Simulation summary

## Ag3 Au1 S1 Se1 [I2<sub>1</sub>3, No. 199], Co<sub>Ag</sub> defect, site 12b at 0.37 0 0.25, in the growth that favours it most
r²SCAN with HSE06 band edges results
remark: further charges may be stable
formation energy at the VBM for charge state +1: 0.59 eV

## F1 Mo1 O4 Tm1 [C2/m, No. 12], H<sub>i</sub> defect, in the growth that favours it most
r²SCAN with HSE06 band edges results
formation energy at the VBM for charge state +1: -2.40 eV
formation energy at the VBM for charge state 0: 1.51 eV
formation energy at the VBM for charge state -1: 6.24 eV

## LaCuTeS [P21/c], Cu vacancy, in the growth that favours it most
r²SCAN with HSE06 band edges results
formation energy at the VBM for charge state 0: 0.57 eV
formation energy at the VBM for charge state -1: 0.59 eV

## orthorhombic perovskite strontium zirconate [Pnma, No. 62], Zr<sub>i</sub> defect, in the growth that favours it most
r²SCAN with HSE06 band edges results
remark: further charges may be stable
formation energy at the VBM for charge state +4: -11.24 eV
formation energy at the VBM for charge state +3: -7.01 eV
formation energy at the VBM for charge state +2: -2.87 eV
formation energy at the VBM for charge state +1: 1.60 eV
formation energy at the VBM for charge state 0: 6.83 eV

## tellurium dioxide [Fdd2, No. 43], Al<sub>Te</sub> defect, in the growth that favours it most
r²SCAN with HSE06 band edges results
remark: further charges may be stable
formation energy at the VBM for charge state -1: 3.33 eV
formation energy at the VBM for charge state -2: 7.23 eV
formation energy at the VBM for charge state -3: 10.19 eV

## Bi6ZnO7(PO4)2 [C2], Bi vacancy, site 4c at 0.07 1.01 0.92, in the growth that favours it most
r²SCAN with HSE06 band edges results
remark: further charges may be stable
formation energy at the VBM for charge state +2: 2.49 eV
formation energy at the VBM for charge state +1: 2.95 eV
formation energy at the VBM for charge state 0: 4.48 eV
formation energy at the VBM for charge state -1: 5.99 eV
formation energy at the VBM for charge state -3: 8.30 eV

## Ga7AlSb8 [F-43m], C on Sb's site, site 16e at 0.37 0.37 0.37, in the growth that favours it most
r²SCAN+rVV10 with HSE06 band edges results
formation energy at the VBM for charge state 0: 2.47 eV
formation energy at the VBM for charge state -1: 2.49 eV

## C1 F1 La1 N2 [Cmcm, No. 63], Vac<sub>La</sub> defect, in equilibrium with the phases into which the crystal would decompose
r²SCAN with HSE06 band edges results
remark: further charges may be stable
formation energy at the VBM for charge state +1: 9.26 eV
formation energy at the VBM for charge state 0: 9.88 eV
formation energy at the VBM for charge state -1: 10.37 eV
formation energy at the VBM for charge state -2: 11.03 eV
formation energy at the VBM for charge state -3: 12.27 eV

## columbite-type MgV2O6 [Pbcn], Li on Mg's site, in the growth that favours it most
r²SCAN with HSE06 band edges results
formation energy at the VBM for charge state -1: 2.54 eV

## beta-gallium oxide, Sb<sub>Ga</sub> defect, site 4i at 0.34 0 0.19, in the growth that favours it most
r²SCAN with HSE06 band edges results
formation energy at the VBM for charge state +2: -4.81 eV
formation energy at the VBM for charge state 0: 2.18 eV

## Ir1 P1 S1 [P2<sub>1</sub>3, No. 198], Vac<sub>P</sub> defect, in the growth that favours it most
r²SCAN with HSE06 band edges results
formation energy at the VBM for charge state +1: 2.04 eV
formation energy at the VBM for charge state 0: 3.22 eV
formation energy at the VBM for charge state -1: 4.79 eV
formation energy at the VBM for charge state -2: 6.92 eV
formation energy at the VBM for charge state -3: 9.64 eV

## B-tantalum pentoxide [C2/c, No. 15], Pt<sub>i</sub> defect, in the growth that favours it most
r²SCAN with HSE06 band edges results
remark: further charges may be stable
formation energy at the VBM for charge state +5: -7.23 eV
formation energy at the VBM for charge state +4: -6.83 eV
formation energy at the VBM for charge state +3: -4.22 eV
formation energy at the VBM for charge state +2: -1.92 eV
formation energy at the VBM for charge state 0: 3.60 eV

## Bi1 Br1 O2 Sr1 [Cmcm, No. 63], La<sub>Sr</sub> defect, in the growth that favours it most
r²SCAN with HSE06 band edges results
remark: further charges may be stable
formation energy at the VBM for charge state +1: -2.08 eV
formation energy at the VBM for charge state 0: 1.48 eV
formation energy at the VBM for charge state -1: 5.89 eV

## sinnerite (Cu<sub>6</sub>As<sub>4</sub>S<sub>9</sub>), S<sub>i</sub> defect, in the growth that favours it most
r²SCAN with HSE06 band edges results
remark: further charges may be stable
formation energy at the VBM for charge state 0: 1.72 eV
formation energy at the VBM for charge state -2: 3.25 eV

## cubic barium stannate, Dy<sub>Ba</sub> defect, in the growth that favours it most
r²SCAN with HSE06 band edges results
remark: further charges may be stable
formation energy at the VBM for charge state +1: -1.36 eV
formation energy at the VBM for charge state 0: 1.15 eV

## Zn3O(SO4)2 [P21/m], Cu on Zn's site, site 2a at 0 0 0, in the growth that favours it most
r²SCAN with HSE06 band edges results
formation energy at the VBM for charge state +1: -0.69 eV
formation energy at the VBM for charge state 0: 0.21 eV
formation energy at the VBM for charge state -1: 3.87 eV